Computed values

Formula	Symmetry	System	Functional	Remark	Result
an isolated pair of neutral Ni and Br atoms	-	lowest electronic state found, classical scattering by the repulsive part of the potential, by centre-of-mass energy	scalar-relativistic ωB97M-V	not checked against measurements	momentum transfer cross-section σ$_{mt}$ at a collision energy of 100 eV 3.64 Å²; momentum transfer cross-section σ$_{mt}$ at a collision energy of 300 eV 2.33 Å²; momentum transfer cross-section σ$_{mt}$ at a collision energy of 1000 eV 1.30 Å²; momentum transfer cross-section σ$_{mt}$ at a collision energy of 3000 eV 0.662 Å²
Si-O bond-breaking step in wet etching of low-k SiCOH (modeled by the Si(CH$_3$)$_2$(OH)-OSiH$_3$ cluster) by HF in water	-	1 M etchant, 3 more waters treated explicitly, associative channel	r²SCAN-D4/SMD//B3LYP-D4	this method missed its lab check; the change with temperature is unreliable	log10 of the Eyring rate constant per bond (s⁻¹) at 80 °C and 1 M etchant 0.5
clean Si-Co-Si trilayer-terminated CoSi$_2$(111)	-	surface Co atom (bonded to 7 Si, and to Ge of the adsorbate; 0.5 Å below the adsorbate-free surface's top heavy atom) beside reacted GeH4 (split into GeH2 (on Co and Si) and 2 × H (on Si)), adsorption density 0.91 nm⁻²	RPBE ΔSCF on r²SCAN+rVV10 geometries	its lab check passed, but had no case like this; other products may be lower	Co 2p3/2 binding energy shift relative to the substrate peak 0.08 eV
the reaction Ru(dmbd)(CO)3* → Ru(CH3C(CH)C(CH2)CH3)(CO)3* + H* on Ru(0001) precovered with 7.5 O per nm²	-	1.59 nm² cell, dmbd: 2,3-dimethylbutadiene	optB88-vdW//rev-vdW-DF2	the same calculation in rev-vdW-DF2 missed its lab check on clean surfaces' barriers; it binds differently on the clean surface	ΔE$_a$,app (covered − clean), with gas-phase reference states 1.96 eV
a-SiO_x with x = 1.75 (simulation cell: Si$_{40}$O$_{70}$)	-	reaction Si-O + NH3 → Si-NH2 + H-O of one molecule with one Si-O bond, one site chosen for a low-lying TS, d(Si–O) = 1.63 Å, ∠Si–O–Si = 137°, 4 O on the attacked Si, 2 Si on the leaving O	r²SCAN+rVV10	not checked against measurements; the glass is a bond-switching model	relative energy ΔE of the reactant complex (free gas + empty glass = 0) -0.62 eV
Cu/Mo(100) (single adatom)	-	-	transition-state theory on PBEsol	the same calculation in r2SCAN+rVV10 missed its lab check on barriers	hopping rate per path in the easiest direction at 25 °C 0.045 s⁻¹; hopping rate per path in the easiest direction at 100 °C 29 s⁻¹; hopping rate per path in the easiest direction at 250 °C 45000 s⁻¹; hopping rate per path in the easiest direction at 400 °C 2.7e+06 s⁻¹
(0001) surface of titanium carrying 5.1 Cl per nm² on the terrace	-	etch step *TiCl2 + *Cl → TiCl3(g) (the Ti is an adatom, and takes Cl from the terrace), lateral cell area of 1.19 nm²	r²SCAN+rVV10	not checked against measurements; a higher saddle may lie on the way; r2SCAN+rVV10's magnetism here may be an artefact; the open-shell product is less sure	max_(i<j) (E$_j$ − E$_i$) along the reaction path, including desorption 4.91 eV
the gas-phase dissociative ionization e⁻ + BCl3(AsH3) → BCl2(AsH3)⁺ + Cl + 2 e⁻	-	-	PBE0-D3(BJ)//ωB97X-D3(BJ)	not checked against measurements	thermochemical threshold E$_{th}$(0 K) 10.59 eV
electron-impact cracking of C$_2$F$_5$CH$_2$OH gas to CF$_3$CF$_2$CHOH⁺ + H + 2e⁻	-	parent molecule: 2,2,3,3,3-pentafluoro-1-propanol	PBE0-D3(BJ)//ωB97X-D3(BJ)	-	thermochemical threshold E$_{th}$(0 K) 12.08 eV
substitutional La on the Hf site at the 90° head-to-tail (011) domain wall of orthorhombic Pca2_1 HfO$_2$	-	domains related by the b/c axis swap (a,c,b), defect charge -1, position (0.5, 0.5, 0) in the non-polar parent unit cell, 74 Å² of wall per defect, wall motion without O leaving its cation tetrahedron	r²SCAN+rVV10	not checked against measurements	barrier to domain-wall motion in the defect-free reference, same wall area 0.069 eV
gaseous GeF(NH2)3	-	name: triaminofluorogermane	ωB97X-D3(BJ)	-	zero-point energy E$_{ZP}$ 2.193 eV
aqueous-phase dissociation according to [VO$_2$(H$_2$O)$_4$]⁺ ⇄ H⁺ + [VO(OH)$_3$] + 2 H$_2$O	-	-	r²SCAN-D4/SMD//B3LYP-D4 with 12 explicit outer waters	the same calculation in ωB97M-V/SMD missed its lab check; the method's mean absolute error on like measurements is 2.6 log units	pKa (25 °C) -2.3
AlN	-	phosphorus on the nitrogen site, charge +3, spin 1/2, about C1 symmetry, nucleus: Al with 3 N at 1.82 to 1.87 Å and 1 P at 2.22 Å, 2.22 Å from the atom with the most spin	DD-PBE0 on HSE06 geometries	a lower, rearranged state exists; the isotropic part lacks core polarization	²⁷Al isotropic hyperfine coupling constant -13.8 MHz; axial part b of the aluminum-27 hyperfine interaction (A∥ = A$_{iso}$ + 2b) -0.18 MHz
amorphous InGaZnO$_4$	-	O atom (bonded to 1 In, 1 Ga and 1 Zn; 3.63 Å from the defect) at an O vacancy (charge 0; the missing O was bonded to 2 In and 2 Zn; nearest metals In at 1.4 Å, Zn at 1.8 Å, In at 2.4 Å, Zn at 2.8 Å and In at 3.8 Å)	LAK on r²SCAN geometries	such values missed their lab check; a learned potential made the glass	C_Q (e²qQ/h) of ¹⁷O 4.55 MHz
the gas-phase ion-pair formation e⁻ + WOBr → WBr⁺ + O⁻ + e⁻	-	-	ωB97M-V//ωB97X-D3(BJ)	not checked against measurements	thermochemical threshold E$_{th}$(0 K) 13.77 eV
pair of neutral Ge and Re atoms in vacuum	-	lowest electronic state found, relative to the separated-atom limit	scalar-relativistic ωB97M-V	not checked against measurements	V(r = 0.35 Å) 8288.0 eV; V(r = 0.4 Å) 5628.0 eV; V(r = 0.45 Å) 3957.5 eV; V(r = 0.5 Å) 2845.6 eV; V(r = 0.6 Å) 1495.2 eV; V(r = 0.7 Å) 818.9 eV
a-SiO$_2$ with an OH site density of 4.1 sites/nm²	-	inhibitor layer of trimethoxy(propyl)silane (bound by Si(nPr)(OMe)3 + H* → SiC5H13O2* + CH4O), lateral cell area: 1.45 nm²	rev-vdW-DF2//r²SCAN+rVV10	r2SCAN+rVV10 missed its lab check on layers' densities and losses; one patch of a glass that a learned potential made; the slab has a lower form; this layer may not form	incremental reaction energy per molecule from 0 to 0.7 molecules per nm² -0.94 eV; incremental reaction energy per molecule from 0.7 to 1.4 molecules per nm² -0.65 eV; incremental reaction energy per molecule from 1.4 to 2.1 molecules per nm² -0.39 eV; incremental reaction energy per molecule from 2.1 to 2.8 molecules per nm² -0.33 eV; incremental reaction energy per molecule from 2.8 to 3.4 molecules per nm² 1.40 eV
YAuIn	P$\bar{6}$2m, #189	r2SCAN-optimized geometry	r²SCAN	-	average Fermi velocity 5.99 ×10⁵ m/s
Lu4Ru7Ge6	Im-3m	r2SCAN structure	PBEsol + Boltzmann transport with a constant mean free path	the same calculation in r2SCAN missed its lab check; the mean Hall coefficient's sign depends on the scattering that is assumed	low-field Hall coefficient R$_0$ at T = 295 K 1.30 ×10⁻¹⁰ m³/C
M-phase (P21/c) Hf$_{0.5}$Zr$_{0.5}$O$_2$ ($\bar{1}$01) film with 8 layers of metal ions and vacuum on both sides	-	alternating Hf and Zr planes, 2 H$_2$O adsorbed per 35 Å² cell on each surface	r²SCAN+rVV10	not checked against measurements	surface stress f$_{xx}$ (x along the 5.21 Å cell edge, tensile > 0) 0.49 N/m; τ$_⊥$ (surface stress normal to the 5.21 Å cell edge, tension positive) 1.30 N/m; absolute value of the shear surface stress τ$_{xy}$ with x parallel to the 5.21 Å lattice vector 0.01 N/m
TiI₄ on beta-Si₃N₄ (0001) having 6.0 NH₂/nm² plus 6.0 NH/nm²	-	molecularly adsorbed at 0.67 per nm²	r²SCAN+rVV10	a bond of the surface opens	Q$_{Bader}$(adsorbate), net -0.30 e; vacuum energy level shift on adsorption 2.16 eV
*CH$_3$NH$_2$ → *CH$_3$NH + *H on the Ni/Si-terminated NiSi(111) facet	-	-	harmonic transition-state theory on optB88-vdW//rev-vdW-DF2	the same calculation in rev-vdW-DF2 missed its lab check on barriers	lg(k$_{fwd}$/s⁻¹) at 200 °C 6.6; lg(k$_{fwd}$/s⁻¹) at 300 °C 7.7; lg(k$_{fwd}$/s⁻¹) at 400 °C 8.5; log10 of the backward rate constant in site⁻¹ s⁻¹ at 300 °C and unit coverages 1.8; log10 of the reactive sticking coefficient at 300 °C 0.0
gas-phase dissociative electron attachment e⁻ + HfCp2Br2 → HfCpBr2⁻ + Cp	-	-	ωB97M-V//ωB97X-D3(BJ)	not checked against measurements; a ground state's spin is unsure	thermochemical threshold E$_{th}$(0 K) 3.20 eV
bare Mo(110) surface relative to amorphous SiO$_2$ with 4.1 OH nm⁻²	-	initial uptake of tricarbonyl(cycloheptatriene)molybdenum after the inhibitor butylphosphonic acid (100 Pa; a layer with a one-molecule gap in each cell wherever it stays), precursor pressure at the surface 10 Pa	transition-state theory on r²SCAN+rVV10 (no better than guessing on published processes)	this method missed its lab check on sticking probabilities; first steps on ideal surfaces, not a film's selectivity; one patch of a glass that a learned potential made; the slab has a lower form; this approach missed its lab check on selectivity; uptake on Mo(110) may be too low; uptake on SiO2 may be too high	log10(R_Mo(110)/R_SiO$_2$) for uptake at 150 °C -46.2; log10(R_Mo(110)/R_SiO$_2$) for uptake at 250 °C -38.0; log10(R_Mo(110)/R_SiO$_2$) for uptake at 350 °C -32.5
the reaction Ti(N(CH3)2)2* + H* → Ti(N(CH3)2)* + HN(CH3)2* on Si/Ti-terminated C54-TiSi2(131) (axes a < b < c)	-	-	optB88-vdW//rev-vdW-DF2	this method puts whole depositions too far uphill	reaction energy at infinite separation of the adsorbed species 0.87 eV
gaseous tris(acetylacetonato)gallium (Ga(acac)3)	-	C atom (bonded to O and 2 C; one of 6 alike), isolated molecular species	r²SCAN+rVV10	-	length of the C–O bond 1.27 angstrom; shortest C-C bond distance 1.40 angstrom; longest C–C bond length 1.50 angstrom
second intermediate in the aqueous cleavage of the Hf-O bond of HfF3-OSi(OH)3 (a cluster model of a silicate of Hf) by HF	-	3 further explicit waters, etchant at 1 mol/L, a path on which the metal first binds the new group; at this point: with the bond whole and a new group other than water on the metal	B3LYP-D4/C-PCM	-	d(Hf–O) for the bond to the leaving group 2.053 angstrom
Al-substituted rutile TiO$_2$ (16-f.u. supercell, 2 Al_Ti, 1 oxygen vacancy)	-	lowest arrangement found, (001) film at -2% biaxial strain, space group Fmm2, the ideal rutile cell's axes a ≤ b	LDA	not checked against measurements; the rutile cell can't hold a distortion that may lower it; functionals disagree on whether it's polar; the cell is polar, so this may be a frozen ferroelectric's response; undoped rutile TiO2 comes out much too soft; includes local shifts around the defects	P$_{ionic}$ from formal oxidation states 7.5 μC cm⁻²
hydroxylated β-Ga$_2$O$_3$(010) surface (5.8 terminal OH nm⁻², 5.8 bridging OH nm⁻²)	-	reaction O-H* + O-GaMe2* → (O)2GaMe* + CH4 (later ligand exchange; following O-H* + GaMe3 → O-GaMe2* + CH4; the grafted Ga is bonded to one O and one OH of the surface), 1.37 nm² slab cell	RPBE//r²SCAN+rVV10	r2SCAN+rVV10 missed its lab check on barriers	activation energy barrier (E$_a$) 0.66 eV; ΔE‡_rev (adsorbed products) 1.52 eV
gas-phase reaction Al(N(CH3)2)(C2H5)2 → AlH(N(CH3)2)(C2H5) + C2H4	-	-	ωB97M(2)//PBE0-D3(BJ)	the same calculation in ωB97M-V missed its lab check on main-group barriers	ΔH‡(298 K), single step 166.1 kJ mol⁻¹
In-doped anatase TiO$_2$ with 4 In substituting for Ti and 2 oxygen vacancies per 8 formula units	-	space group C2/m, lowest-energy configuration sampled, fully relaxed at zero pressure, a ≤ b in the parent anatase frame, single domain, strain held fixed, 0 K	GGA-PBEsol	the same calculation in r2SCAN+rVV10 missed its lab check; the anatase cell is partly reconstructed	large-signal ε$_r$ (E ∥ c, ±1 MV/cm) 16.0; P$_{ind}$ along c (E = 1 MV/cm) 1.33 μC cm⁻²; energy-storage density W at E = 1 MV/cm (E ∥ c) 0.67 J/cm³
pair of neutral Mg and Kr atoms in vacuum	-	lowest electronic state found, relative to the separated-atom limit	scalar-relativistic Hartree-Fock	not checked against measurements	V(r = 3 Å) 0.471 eV; V(r = 3.25 Å) 0.293 eV; V(r = 3.5 Å) 0.179 eV; V(r = 3.75 Å) 0.107 eV